DFT results

TiGa6AlAs8 (space group P1) (middle pair) was studied in r2SCAN, where its shortest distance between the two Ti atoms equals 4.264 Å.

Hf9TiN4 (space group P-1) (close pair) was studied in r2SCAN, where its shortest distance between the two Ti atoms equals 2.925 Å.